DFT results

r²SCAN gives the cesium thallium scandium sulfide CsTlSc2S4 (space group P-6m2) an energy above hull of 8 meV/atom, a cohesive energy of 4.61 eV/atom, a density of 4.70 g/cm³ and a formation energy with spin-orbit coupling of -1.761 eV/atom.